First-principles data

We ran r2SCAN+rVV10 on the (001) facet of LuAgS$_{2}$ (I4$_{1}$/amd, tetragonal) and found that its specific surface energy is 0.65 J/m^2.

We ran r2SCAN meta-GGA on the (001) facet of CsYSe$_{4}$ (P4/nbm, tetragonal) and found that its specific surface energy is 0.30 J/m^2.